Computed values

[r2SCAN meta-GGA] WMoC2 (Imm2): lattice constant a = 2.911 Å, unit-cell parameter b = 11.31 Å, c-axis length = 5.043 Å
[r2SCAN meta-GGA] Sr2Pd5Au5 (Pmmm), Ba_Sr (next to 6 Au and 12 Pd), on 1 of 4 sublattice sites: lattice constant a = 4.464 Å, unit-cell parameter b = 5.578 Å, c-axis length = 9.710 Å, average distance from the dopant site to its 18 nearest neighbors = 3.471 Å, volumetric strain based on volume per atom = 1.086 %
[r2SCAN meta-GGA] CsCrSe2 (R-3m): lattice constant a = 3.895 Å, c-axis length = 24.13 Å
[r2SCAN meta-GGA] Nb3In (Pm-3n), Na_In, on 1 of 8 sublattice sites: lattice constant a = 5.309 Å, average distance from the dopant site to its 12 nearest neighbors = 3.007 Å, volumetric strain based on volume per atom = 0.158 %
[r2SCAN meta-GGA] Mg2In4Ga (P1), Si_In (site 8 of 8), on 1 of 16 sublattice sites: lattice constant a = 6.349 Å, unit-cell parameter b = 7.159 Å, c-axis length = 7.646 Å, average distance from the dopant site to its 12 nearest neighbors = 3.136 Å, volumetric strain based on volume per atom = -1.442 %
[r2SCAN meta-GGA] AgHg2AlTe4 (I-42m), In_Hg, 10% In-doped: lattice constant a = 6.487 Å, c-axis length = 12.67 Å, average distance from the dopant site to its 4 nearest neighbors = 2.869 Å, volumetric strain based on volume per atom = 0.889 %
[r2SCAN meta-GGA] Ni2SiO4 spinel, Ag_Ni, on 1 of 8 sublattice sites: lattice constant a = 8.121 Å, average distance from the dopant site to its 6 nearest neighbors = 2.222 Å, volumetric strain based on volume per atom = 2.973 %
[r2SCAN meta-GGA] Fe3CoNi12 (P4/mmm), Cu substituting for Ni (site 1 of 5), 4.17% Cu: lattice constant a = 3.509 Å, c-axis length = 14.06 Å, average distance from the dopant site to its 12 nearest neighbors = 2.491 Å, volumetric strain based on volume per atom = 0.276 %
[r2SCAN meta-GGA] FeRhCo2 (I-4m2), Mn_Rh, on 1 of 8 sublattice sites: lattice constant a = 3.650 Å, c-axis length = 7.275 Å, average distance from the dopant site to its 12 nearest neighbors = 2.593 Å, volumetric strain based on volume per atom = -0.218 %
[r2SCAN meta-GGA] Zr2Ag (I4/mmm), Au_Ag, on 1 of 9 sublattice sites: lattice constant a = 3.270 Å, c-axis length = 11.94 Å, average distance from the dopant site to its 12 nearest neighbors = 3.104 Å, volumetric strain based on volume per atom = -0.143 %
[r2SCAN meta-GGA] Si6C5Ge (Pm): lattice constant a = 5.616 Å, unit-cell parameter b = 3.159 Å, c-axis length = 7.941 Å
[r2SCAN+D3(BJ)] ThSe2Cl2 (C2/m), Br_Cl, on 1 of 12 sublattice sites: lattice constant a = 6.962 Å, unit-cell parameter b = 13.37 Å, c-axis length = 6.877 Å, average distance from the dopant site to its 2 nearest neighbors = 2.942 Å, volumetric strain based on volume per atom = 0.940 %